DFT results

Calculations on CuGaGeS<sub>4</sub> in I-4 (temperature: 300) with Boltzmann equation in PET-MAD, on a structure that the potential relaxed and DFT didn't yield a directionally averaged lattice contribution to the thermal conductivity at 300 K (MLFF + BTE) of 11.01 W/m·K, a κ<sub>ph</sub> at 300 K along the most thermally conductive direction, from the BTE using a machine learning potential (MLP) of 13.29 W/m·K, a lowest directional lattice thermal conductivity at 300 K from the Boltzmann transport equation with a machine-learning interatomic potential of 9.86 W/m·K, a max/min LTC anisotropy at 300 K (MLIP-BTE) of 1.35, a directionally averaged lattice thermal conductivity κ<sub>L</sub> of the isotopically pure crystal at 300 K from the phonon BTE with an ML potential of 11.25 W/m·K and a mode-averaged relative phonon linewidth ⟨Γ/ω⟩ (MLFF + BTE, 300 K) of 1.8 %.
With GGA-PBEsol, we obtain for KCu<sub>8</sub>Se<sub>2</sub> in Cmmm a V/N of 15.3 Å3/atom.